{"compound": "La2FeRhTe6", "space_group": "#2", "method": "r2SCAN+rVV10", "highest magnetic moment on any atom [Bohr magnetons]": 3.13, "Js [T]": 0.00, "absolute value of the spin polarization at EF [%]": 0.00, "energy by which FM order is favored over the best competing order [meV per magnetic atom]": -94}
{"compound": "AgInO(AsO4)", "space_group": "#15", "method": "r2SCAN+rVV10", "highest magnetic moment on any atom [Bohr magnetons]": 0.39, "Js [T]": 0.00, "energy by which FM order is favored over the best competing order [meV per magnetic atom]": -33}
{"compound": "Co2GaF7", "space_group": "#194", "method": "r2SCAN+U", "highest magnetic moment on any atom [Bohr magnetons]": 2.56, "Js [T]": 0.00, "energy by which FM order is favored over the best competing order [meV per magnetic atom]": -7}
{"compound": "Cr3NiSi4", "space_group": "#146", "method": "DFT-r2SCAN", "highest magnetic moment on any atom [Bohr magnetons]": 2.12, "Js [T]": 0.00, "absolute value of the spin polarization at EF [%]": 0.00, "energy by which FM order is favored over the best competing order [meV per magnetic atom]": -10}
{"compound": "TlFeTe2", "space_group": "C2/m", "method": "r2SCAN+rVV10", "highest magnetic moment on any atom [Bohr magnetons]": 3.23, "Js [T]": 0.00, "energy by which FM order is favored over the best competing order [meV per magnetic atom]": -298.7}
{"compound": "Y2Cr2S5", "space_group": "Pna21", "method": "r2SCAN+rVV10", "highest magnetic moment on any atom [Bohr magnetons]": 3.34, "Js [T]": 0.00, "energy by which FM order is favored over the best competing order [meV per magnetic atom]": -34}
{"compound": "Au2RuMoO6", "space_group": "#2", "method": "DFT-r2SCAN", "highest magnetic moment on any atom [Bohr magnetons]": 1.10, "Js [T]": 0.00, "absolute value of the spin polarization at EF [%]": 0.00}
{"compound": "Sc2Ge", "space_group": "#139", "method": "DFT-r2SCAN", "highest magnetic moment on any atom [Bohr magnetons]": 0.21, "Js [T]": 0.11, "absolute value of the spin polarization at EF [%]": 44, "energy by which FM order is favored over the best competing order [meV per magnetic atom]": 5.3}
{"compound": "CsOsO4", "space_group": "#88", "method": "DFT-r2SCAN", "remark": "the magnetic order is undecided", "highest magnetic moment on any atom [Bohr magnetons]": 0.32, "Js [T]": 0.09, "energy by which FM order is favored over the best competing order [meV per magnetic atom]": 0.0}
{"compound": "FeBSe3", "space_group": "#148", "method": "r2SCAN+rVV10", "remark": "the magnetic order is undecided", "highest magnetic moment on any atom [Bohr magnetons]": 2.12, "Js [T]": 0.00}
{"compound": "NiCoO2", "space_group": "#166", "method": "DFT-r2SCAN", "highest magnetic moment on any atom [Bohr magnetons]": 2.50, "Js [T]": 0.32, "energy by which FM order is favored over the best competing order [meV per magnetic atom]": -135}
{"compound": "Ga2VO4", "space_group": "Imma", "method": "r2SCAN+U+rVV10", "highest magnetic moment on any atom [Bohr magnetons]": 2.14, "Js [T]": 0.00, "absolute value of the spin polarization at EF [%]": 0.00, "energy by which FM order is favored over the best competing order [meV per magnetic atom]": -123.2}